Calculated properties

Compound, Space group, Theory, Volume [Å³ per atom]
triclinic C₉H₁₄CdN₃NaO₁₀, #2, r2SCAN+rVV10, 9.1